Simulation summary

orthorhombic BaEr₂Te₄ in Pnma; r²SCAN+rVV10; formation energy -1.8 eV per atom
orthorhombic Y₃ZnSi₂ in Pnma; DFT (r2SCAN); formation energy -0.7 eV per atom
triclinic Ca₃₅ZrN₁₂Te₁₈ in P1; r²SCAN+rVV10; formation energy -1.6 eV per atom
tetragonal Ti₃Al₅ in P4/mmm; DFT (r2SCAN); formation energy -0.3 eV per atom
hexagonal Ni₂SbTe in P6̄m2; DFT (r2SCAN); formation energy -0.2 eV per atom
Cs24Pr7YSb16O48 in P-3m1; DFT (r2SCAN); formation energy -2.1 eV per atom
hexagonal Zr₅AlSb₃ in P6₃/mcm; DFT (r2SCAN); formation energy -0.8 eV per atom
tetragonal RbPN₂ in I4̄2d; r²SCAN+rVV10; formation energy -0.7 eV per atom